SevenNet-0 (machine-learned potential) predicts that Na$_3$CrO$_4$ (space group I$\bar{4}$2m) has a volume per atom of 15.3 Å³/atom.
GGA-PBEsol predicts that Y$_3$PdNiCuIn$_3$ (space group P$\bar{6}$) has an enthalpy of formation of -0.63 eV per atom.
AM05 gives W2IrRh3Al2 (space group Amm2) an electronic density of states near the Fermi level (within about 0.4 eV) of 0.361 states/eV per atom.
r²SCAN gives VWB$_2$ (space group Amm2) a ρ of 10.99 g cm⁻³, an average nearest-neighbor distance of 2.052 Å, a lattice constant a of 3.029 Å, a lattice constant b of 3.109 Å, a cell parameter along the c axis of 8.230 Å and a ⟨d$_{NN}$⟩ (W site, 7-fold coordination) of 2.317 Å.
HSE06 gives Mn4CuAgGa2 (space group Pm) (remark: doubtful: the run may have ended in a false, metastable or unconverged electronic or spin state) a volume per atom of 12.7 Å³/atom.
r²SCAN predicts that NaCuZrTe3 (space group Cmcm) has a volume per atom of 27.2 Å³/atom.
HSE06+D3 predicts that Ge$_2$S$_3$H$_2$ (space group R$\bar{3}$) (at p = 1.5 GPa) has a ΔV/V of -11.38 %.
PET-MAD-S 1.6 (machine-learned potential) predicts that Rb$_2$CaBr$_2$I$_2$ (space group I4/mmm) (at the lattice parameters of Rb$_2$CaCl$_2$I$_2$) has a K$_0$ of 23 GPa.
r2SCAN+D3(BJ) predicts that B$_4$NP$_2$As (space group Pmm2) has a volume per atom of 14.8 Å³/atom.
r²SCAN predicts that orthorhombic zinc germanium nitride has a calculated E$_{gap}$ of 2.27 eV. In the lab, it shows a band gap of 3.4 eV (direct).
rev-vdW-DF2 gives Pb$_2$CaB$_6$O$_{12}$ (space group R$\bar{3}$) (biaxially strained by -1.5% in the (0001) plane) a calculated E$_{gap}$ of 4.10 eV.
GGA-PBEsol predicts that Li3SbO4 (space group I4/mmm) has an enthalpy of formation of -1.90 eV per atom.
r²SCAN gives SrPdSi$_2$ (space group Cmcm) an enthalpy of formation of -0.63 eV per atom.
r²SCAN gives LiHg$_2$InSe$_2$S$_2$ (space group P$\bar{4}$) (biaxially strained by +1% in the (001) plane) a volume per atom of 26.1 Å³/atom.
GGA-PBEsol predicts that Rh$_5$Cu$_4$ (space group I4/mmm) has an enthalpy of formation of 0.12 eV per atom.
mBEEF gives C26H8Br2F14N2O4 (space group P-1) (at 0.5 GPa) (remark: doubtful) a conduction-band effective mass of 2.33 m_e.
GLLB-SC predicts that beta-cristobalite silicon dioxide (space group I$\bar{4}$2d) has a m$_h$* (harmonic average over directions) of 3.111 m_e.
r²SCAN gives D023 Pd$_3$In (biaxially strained by -1% in the (001) plane) a lattice constant a of 4.048 Å, a cell parameter along the c axis of 15.59 Å, a ρ of 11.28 g cm⁻³, an average nearest-neighbor distance of 2.802 Å, a d$_{min}$(Pd–first shell) of 2.796 Å and a longest Pd bond length in the first coordination shell of 2.863 Å.
r2SCAN+rVV10 gives C$_6$HCl$_2$N$_3$O$_6$ (space group C2) a volume per atom of 13.1 Å³/atom.
HSE06 predicts that Sc$_2$Ag$_2$Cu$_2$CdIn (space group P$\bar{4}$m2) has an enthalpy of formation of -0.28 eV per atom.
r²SCAN gives ZnIn8 (space group I4/mmm) a calculated E$_{gap}$ of 0.00 eV.
GGA-PBEsol predicts that Fe$_2$CoNi$_5$ (space group Pmmm) (-2.4% uniaxial strain parallel to [001]) has a lattice constant a of 3.506 Å, a lattice constant b of 3.552 Å, a cell parameter along the c axis of 6.756 Å, a ρ of 9.160 g cm⁻³, an average nearest-neighbor distance of 2.431 Å and a d$_{min}$(Co–first shell) of 2.422 Å.
HSE06+D3(BJ) gives C$_2$N$_2$S$_3$ (space group Pnma) a calculated minimum direct band gap of 3.818 eV.
TPSS predicts that Al$_2$Ga$_2$N$_2$PAs (space group Pm) has an electronic density of states near the Fermi level (within about 0.4 eV) of 0.091 states/eV per atom.